{"compound": "Ga2Al3P3As2", "space_group": "No. 44", "system": "in the Ga2Al3P3Sb2 lattice", "method": "HSE", "calculated minimum direct band gap [eV]": 2.083}